Crystal & Case & Method & Remark & Ga 1s XPS binding energy shift (initial-state approximation) referenced to the mean of all Ga sites in the defect-free film [eV] & Ga 1s binding energy shift without final-state effects, relative to the same atom in the absence of the defect [eV] \\
\hline
InGaZnO$_{4}$ quenched into the amorphous state at 3 K ps⁻¹ & Ga atom (bonded to 4 O; to 5 O without the defect; 2.44 Å from the defect) at interstitial H (charge -1; as a hydroxyl; nearest metals Ga at 2.4 Å, Ga at 2.4 Å, Zn at 2.5 Å, In at 3.1 Å and In at 3.2 Å) & DFT (r2SCAN) & not checked against measurements; a learned potential made the glass; metals trap two of the electrons, and in HSE06 such forms are almost never as stable as charge +1; includes a lasting rearrangement of the glass; without the cell's charged background, about 0.2 eV higher per unit of positive charge; with the core hole its sign may differ & 0.38 & 0.15 \\